Calculated properties

r²SCAN with a full core hole gives an O atom (neighbours Ga at 1.84 Å (which has 5 O), In at 2.10 Å (5 O), In at 2.15 Å (6 O)) in underdense amorphous InGaZnO4 of density 5.53 g/cm³ (non-defective cell, melt-quench realization 2, spectrum broadened by 1 eV, photon energies calibrated using the experimental ZnO peak) (remark: such values missed their lab check; a learned potential made the glass) an onset of the O K-edge absorption (where the cross-section reaches 0.25 Mb) of 531.64 eV, a centroid of the O K-edge absorption (over 528 to 548 eV) of 538.59 eV, a peak energy of the O K-edge absorption (1st of 5 peaks) of 532.9 eV, a peak energy of the O K-edge absorption (2nd of 5 peaks) of 534.3 eV, a peak energy of the O K-edge absorption (3rd of 5 peaks) of 539.1 eV and a peak energy of the O K-edge absorption (4th of 5 peaks) of 543.4 eV.